| formula | symmetry | case | functional | remark | result |
|---|---|---|---|---|---|
| LiCsTeBr4Cl2 | C2 | - | DFT-r2SCAN | - | highest zone-centre vibration of the computed cell 273.6 cm⁻¹; energy of mixing from CsLiTeCl6 and CsLiTeBr6 in the P312 structure -1.580 meV/atom |
| In2Pd | Fm-3m | - | DFT-r2SCAN | - | highest zone-centre vibration of the computed cell 167.9 cm⁻¹; Poisson's ratio (Hill average) 0.370; longitudinal speed of sound in a polycrystal 3.812 km/s; transverse speed of sound in a polycrystal 1.730 km/s; elastic Debye temperature 207.5 K |
| Zr2TeSe6 | C2/m | - | DFT-r2SCAN | - | highest zone-centre vibration of the computed cell 244.3 cm⁻¹ |
| Cr2VTi3N6 | C2/m | - | SevenNet-0 (machine-learned potential) | - | highest zone-centre vibration of the computed cell 574.4 cm⁻¹; energy of mixing from TiCrN2 and TiVN2 in the R-3m structure 6.759 meV/atom |
| MgNaBN2 | I-4m2 | - | DFT-PBEsol | - | highest zone-centre vibration of the computed cell 1699 cm⁻¹ |
| CuCa5 | P4/mmm | - | PET-OMAD-S (machine-learned potential) | - | highest zone-centre vibration of the computed cell 185.8 cm⁻¹ |
| elemental selenium | Cmcm | - | r2SCAN+D3(BJ) | - | highest zone-centre vibration of the computed cell 396.2 cm⁻¹ |
| Sn4Ge | I4/m | - | MACE-MPA-0 (machine-learned potential) | doubtful: the cells may differ in a second way, such as a distortion that only some of them made, so their differences needn't come from the stated change | highest zone-centre vibration of the computed cell 105.1 cm⁻¹ |
| CaBaLi2Sb2 | P-3m1 | - | DFT-HSE06 | - | highest zone-centre vibration of the computed cell 378.4 cm⁻¹ |
| BiSbSSe2 | C2/m | - | r2SCAN+D3(BJ) | - | highest zone-centre vibration of the computed cell 254.2 cm⁻¹ |
| Ca2RbCsAsSb | P4mm | - | DFT-PBEsol | - | highest zone-centre vibration of the computed cell 233.1 cm⁻¹; energy of mixing from Cs2Ca2AsSb and Rb2Ca2AsSb in the P4mm structure 2.287 meV/atom |
| MnFeSrSi2 | I-4m2 | - | SevenNet-0 (machine-learned potential) | - | highest zone-centre vibration of the computed cell 373.3 cm⁻¹ |
| BeMgCsCl5 | P1 | - | optPBE-vdW | doubtful: it relaxed to a cell whose proportions differ from the given one's by over 8% | highest zone-centre vibration of the computed cell 613.0 cm⁻¹ |
| SnGeO2 | Pc | - | r2SCAN+rVV10 | - | highest zone-centre vibration of the computed cell 571.1 cm⁻¹; energy of mixing from GeO and SnO in the Pca21 structure -12.20 meV/atom |
| InNaRb2I2Cl2 | P2/m | - | DFT-r2SCAN | - | highest zone-centre vibration of the computed cell 163.0 cm⁻¹ |
| InAgCuTlCl6 | R3 | - | DFT-r2SCAN | - | highest zone-centre vibration of the computed cell 274.2 cm⁻¹ |
| SnTiCaBaO6 | F-43m | - | MACE-MPA-0 (machine-learned potential) | - | highest zone-centre vibration of the computed cell 768.8 cm⁻¹ |
| Si2SnGe | Cc | - | DFT (LDA) | - | highest zone-centre vibration of the computed cell 490.1 cm⁻¹ |
| manganese monotelluride | Cmc2_1 | under biaxial strain of +1.2% in the (100) plane | SevenNet-0+D3(BJ) (machine-learned potential) | - | highest zone-centre vibration of the computed cell 184.6 cm⁻¹ |
| Sr4SeSBr4 | C2/m | - | HSE06+D3 | - | highest zone-centre vibration of the computed cell 210.9 cm⁻¹; energy of mixing from Sr2SeBr2 and Sr2SBr2 in the R-3m structure 2.668 meV/atom |
| IBrCl2 | Cm | - | HSE06+D3(BJ) | doubtful: this method may have relaxed the cell to another structure than the given one | highest zone-centre vibration of the computed cell 361.0 cm⁻¹ |
| NaZnCdGaO4 | I-4 | - | DFT-HSE06 | - | highest zone-centre vibration of the computed cell 658.4 cm⁻¹; energy of mixing from NaCd2GaO4 and NaZn2GaO4 in the I-42m structure -5.315 meV/atom |
| Ag3Ni | C2/m | - | PET-OMat-S (machine-learned potential) | - | highest zone-centre vibration of the computed cell 216.4 cm⁻¹ |
| VNbF6 | I4/mmm | under biaxial strain of +1.5% in the (001) plane | MACE-MPA-0 (machine-learned potential) | - | highest zone-centre vibration of the computed cell 513.0 cm⁻¹; energy relative to the unstrained cell 4.982 meV/atom; mean in-plane stress, positive in tension 2.947 GPa |